According to r2SCAN+SOC, L10 NbIr has an electronic density of states near the Fermi level (within about 0.4 eV) of 0.828 states/eV per atom.

At the TM level, a neutral Nb-site vacancy (V_Nb) (14-fold site) in NbCo₂Sn (space group #51) (32 atoms per supercell) shows an electronic density of states near the Fermi level (within about 0.4 eV) of 0.497 states/eV per atom, a spin polarization near the Fermi level of -14.06 %, a net spin magnetization integrated over the cell of 16.07 μB and a maximum local spin moment of 1.183 μB.